First-principles data

SCAN run on IrIn6Sn2O8 (No. 225) (remark: doubtful: it includes the strain energy of another functional's geometry) finished: formation energy = -1.43 eV/atom
r2SCAN+D3(BJ) run on Mg2SSe (No. 115) finished: cell volume per atom = 23.9 Å³ per atom